First-principles data

Zn2WMoO6 [P2_1/c] / r²SCAN+U / energy above the convex hull: 83 meV per atom / crystallographic density Dx: 7.77 g/cm³
CsCeTiS4 [P2_1/m] / r²SCAN+rVV10 / Js: 0.057 T
Rb2KAt3 [P-3m1] / r²SCAN+rVV10 / energy separation between the two highest valence bands: 0.00 eV
Ti3MoIr2 [Cmmm] / r²SCAN / dNN(Ti–Mo): 2.65 Å / dNN(Ti–Ir): 2.69 Å